First-principles data

Calculations on α′-Ag3In (Pm-3m) with HSE06 (remark: not checked against measurements) yield a Sharvin conductance per unit area through the (001) plane of 0.784 ×10¹⁵ S/m², a Sharvin conductance per unit area through the (110) plane of 0.839 ×10¹⁵ S/m², a Sharvin conductance per unit area through the (111) plane of 0.826 ×10¹⁵ S/m² and an orientation-averaged ballistic conductance per unit area of 0.817 ×10¹⁵ S/m².
With scalar-relativistic r²SCAN, we obtain for the C–Hf pair (neutral atoms, isolated) (lowest-lying state found, rV(r)/(Z_1Z_2) in atomic units) (remark: not checked against measurements; lacks spin-orbit coupling, which matters here) a screening function Φ(R = 0.8 Å) of 0.0154, a screening function Φ(R = 0.9 Å) of 0.00992, a screening function Φ(R = 1 Å) of 0.00629, a screening function Φ(R = 1.1 Å) of 0.00379, a screening function Φ(R = 1.2 Å) of 0.00209 and a screening function Φ(R = 1.3 Å) of 0.000897.
With HSE06 ΔSCF on r²SCAN+rVV10 geometries, we obtain for an F atom (bonded to Cl; one of 2 alike) of intact adsorbed ClF3 on amorphous HfO2 with 6.7 OH per nm² (coverage 0.84 per nm²) (remark: not checked against measurements; one small patch, and a learned potential made the glass; at best metastable, as a reacted form is lower; less sure, as electrons probably drifted into a level that the hole pulls down) a F 1s XPS chemical shift with respect to the F atom of gas-phase ClF3 that is bound to Cl and lies 1.61 Å from its non-hydrogen neighbour of -6.35 eV.
With transition-state theory on optB88-vdW//r²SCAN+rVV10, we obtain for the reaction MoCl5 → MoCl4* + Cl* at a full inhibitor layer of aniline (bound by aniline → C6H6N* + ½ H2; 3.4 per nm²) on bare WC(0001), ending in W (cell footprint 0.88 nm², gas pressure set to 10 Pa) (remark: not checked against measurements; each molecule is taken to wait as the bound ion; from a constrained structure, not a true saddle; other bonds change too; the top may be a constrained point on the way into the layer; with estimated vibrations) a log10 of the back-reaction rate constant in s⁻¹ at 400 °C of -7.7.
Calculations on ethanol adsorbed on AlN(0001) surface terminated by NH2 on three quarters of the top Al and by NH3 on the remaining quarter (cell footprint 1.00 nm², gas pressure set to 10 Pa) with transition-state theory on HSE06-D3(BJ)//r²SCAN+rVV10 (remark: not checked against measurements; the polar slab has an unscreened field) yield a log10 θ_mol,eq (fractional, non-reactive) at 250 °C of -8.3.
Calculations on CH3CH2CH2CH3 adsorbed on the (100) facet of RuAl with Al as the terminating layer with detailed balance with unit sticking on r²SCAN+rVV10//rev-vdW-DF2 (remark: the same calculation in rev-vdW-DF2 missed its lab check on binding energies) yield a log10(kd/s⁻¹) for desorption at 200 °C of 11.8, a log10(kd/s⁻¹) for desorption at 300 °C of 12.4 and a log10(kd/s⁻¹) for desorption at 400 °C of 12.7.
With HSE06 on r²SCAN geometries, we obtain for a single interstitial Na atom in a-Al3O3N (total charge +1, sample mean over the set of cells) (remark: not checked against measurements; a learned potential made the glass; a lower path may be missing) an effective migration barrier over 10 Å, measured from the lowest site of 2.83 eV.
With HSE06-D3(BJ)//r²SCAN+rVV10, we obtain for the reaction Ga(hfac)* + 2 F* → Ga vacancy + GaF2(hfac)(g) at a top Ga atom (originally bonded to 5 F) on GaF3(01-12) at its fivefold site (2.01 nm² surface cell) (remark: not checked against measurements) an E_des of the etch product of 4.11 eV.
With transition-state theory on r²SCAN+rVV10, we obtain for the reaction O-H* + RuCpEt(CO)2 → O-RuEt(CO)2* + CpH (RuCpEt(CO)2 = dicarbonyl(cyclopentadienyl)(ethyl)ruthenium) on a-Al2O3 with an OH site density of 7.2 sites/nm² (cell footprint 1.11 nm², gas pressure set to 10 Pa) (remark: this method missed its lab check on sticking probabilities; a higher saddle may lie on the way; one patch of a glass that a learned potential made; the slab has a lower form) a log10 of the back-reaction rate constant in s⁻¹ at 250 °C of 8.4 and a log10 of the reactive uptake coefficient at 250 °C of -8.4.
With r²SCAN+rVV10, we obtain for cation–anion codoped Pca2₁ Hf0.5Zr0.5O2 (Al on 12.5% of cation sites, F on 6.25% of anion sites) (stress-free, single Hf14Zr14Al4O60F4 special quasirandom structure, collective polarization reversal through the nonpolar tetragonal intermediate) (remark: this method missed its lab check; a more distorted form of the stress-free polar phase is lower; the tetragonal structure is distorted; real films switch at far lower fields) an intrinsic coercive field from the maximum slope of the switching path, forward of 16.9 MV/cm and an intrinsic switching field from the maximum slope of the energy path, backward of 21.1 MV/cm.
Calculations on a Ga atom (bonded to 4 O; 2.99 Å from the defect) at interstitial H (charge +1; as a hydroxyl; nearest metals Ga at 2.5 Å, Zn at 2.5 Å, Zn at 2.7 Å, Ga at 2.8 Å and Ga at 3.0 Å) in amorphous InGaZnO4 with HSE06 on r²SCAN geometries (remark: such values missed their lab check; a learned potential made the glass; includes a lasting rearrangement of the glass) yield a gallium-71 quadrupolar coupling C_Q of 18.9 MHz.
Calculations on a Ce dopant on a Si site (CeSi) in sinoite (Si2ON2) with DD-RSH-CAM (remark: the carriers may be the host's own; a charge may not be stable; not checked against measurements) yield a most positive thermodynamically stable charge state of 4 e.